hexagonal Ni6TiSi4 (P-6m2) was studied in HSEsol, where its theoretical band gap equals 0.00 eV.
CsMnCl3 (Pm-3m) was studied in LDA, where its theoretical widest gap near the Fermi level equals 2.122 eV and its theoretical gap between filled and empty levels equals 2.122 eV.
orthorhombic SnGeTe2 (Cmcm) was studied in r2SCAN+rVV10, where its density of states within about 0.4 eV of the Fermi level equals 0.247 states/eV per atom and its energy of mixing from GeTe and SnTe in the I4/mmm structure equals 9.922 meV/atom.
Within r2SCAN+rVV10, the (100) surface of MgMnGe (P4/nmm) (3.8 Å film) (remark: doubtful: it includes the strain energy of another functional's geometry) is found to have a surface energy of 1.34 J/m2.
Within PET-OMat-S (machine-learned potential), Mg substituting for In (6-fold site) in Pt2In3 (P-3m1) (1 in 18) is found to have a substitution energy of -0.87 eV.
Within HSE06, the trigonal SrAlSiH (11-20) surface (P3m1) (d_slab = 8.4 Å) is found to have a distance between the film's outermost nuclei of 8.649 Å and a shortest distance between two atoms of 1.655 Å.
Hf_{Zr} in hexagonal Zr2V3Ir (P63/mmc) (x_Hf = 8.33%) was studied in r2SCAN, where its density of states within about 0.4 eV of the Fermi level equals 0.940 states/eV per atom.
A neutral Zn-on-Rh antisite in HfRh2Zn (P4/mmm) (32-atom cell, from the pure elements) was studied in HSE06 (remark: doubtful: it includes the strain energy of another functional's geometry), where its formation energy equals 3.40 eV.
orthorhombic GdPd2SiGe (Cmcm) was studied in r2SCAN, where its density of states within about 0.4 eV of the Fermi level equals 0.476 states/eV per atom, its spin polarisation near the Fermi level equals -7.83 %, its shear modulus (Hill average) equals 50.30 GPa, its Young's modulus (Hill average) equals 133.5 GPa, its highest zone-centre vibration of the computed cell equals 357.2 cm⁻¹ and its largest spin moment on one atom equals 7.126 μB.
Within r2SCAN, the (100) surface of Sr2MgRhO6 (I4/m) (8.3 Å film) (remark: not the ground state) is found to have a work function of 5.27 eV.
Sc_{Zr} in cubic ZrNbW4 (F-43m) (site fraction 1/4) was studied in SCAN, where its density of states within about 0.4 eV of the Fermi level equals 0.482 states/eV per atom.
Neutral V_{Bi} in monoclinic Sc4BiAs2 (P21/m) (28-atom simulation cell) was studied in HSE06, where its density of states within about 0.4 eV of the Fermi level equals 0.503 states/eV per atom.
tetragonal CaMgAgInSe4 (I-4) was studied in PBEsol, where its bulk modulus equals 45 GPa.
Within HISS, the rhombohedral BaIrNiCu (11-20) surface (R3m) (d_slab = 4.2 Å) (remark: doubtful: it includes the strain energy of another functional's geometry) is found to have a surface energy of 1.01 J/m2.
As_{Mn} (11-fold site) in hexagonal Mn2Ge (P63/mmc) (site fraction 1/24) was studied in r2SCAN+rVV10 (remark: doubtful), where its net spin moment of the cell equals 74.21 μB.
Within r2SCAN, monoclinic Pt4AgPdGe2 (Cm) is found to have a volume of 15.6 Å³/atom.